Simulation summary

In3AlGa2P3As3 in P31m
functional: PBE+D3(BJ)
formation energy referenced to the P3m1 phases of InGaPAs and InAlPAs: 1.125 meV per atom